Computed values

the reaction Mo(C6H6)* → Mo(cyclo[CCHCHCHCHCH])* + H* on Mo(110) | optB88-vdW//rev-vdW-DF2 (remark: this method puts whole depositions too far uphill) | reaction energy (each species adsorbed separately) -0.37 eV
Ru(acac)2 → Ru(acac) + acac (all species adsorbed on Ru(10-11)), acac: acetylacetonate | optB88-vdW//rev-vdW-DF2 (remark: this method puts whole depositions too far uphill; close to its periodic image, so may depend on the cell's size) | reaction energy (each species adsorbed separately) -0.65 eV
a-SiO2 slab with 4.1 surface OH per nm², reaction O-H* + Ru(EtCp)2 → O-Ru(EtCp)* + EtCpH (Ru(EtCp)2 = bis(ethylcyclopentadienyl)ruthenium) at a full inhibitor layer of methanesulfonic acid (bound by MeSO3H + OH* → CH3SO3* + H2O; 3.4 per nm²), simulation cell cross-section 1.45 nm² | rev-vdW-DF2//r²SCAN+rVV10 (remark: not checked against measurements; one patch of a glass that a learned potential made; the slab has a lower form) | reaction energy (from the separated reactants to the separated products) 1.77 eV
clean W(110), reaction WCl5 → WCl4* + Cl*, simulation cell cross-section 1.13 nm² | optB88-vdW//r²SCAN+rVV10 (remark: not checked against measurements) | reaction energy (from the separated reactants to the adsorbed products) -5.53 eV
the reaction CH3CHO* → CH3CO* + H* on Rh(111) | r²SCAN+rVV10//rev-vdW-DF2 (remark: not checked against measurements; the slab's lower magnetic state isn't used) | reaction energy (each species adsorbed separately) -0.70 eV
reaction Ti(CH3CH(CH3)O)4(NH2)* → Ti(CH3CH(CH3)O)3(NH2)* + CH3CH(CH3)O* on N/Ti-terminated TiN(100) | RPBE//rev-vdW-DF2 (remark: this method puts whole depositions too far uphill) | reaction energy (each species adsorbed separately) -0.18 eV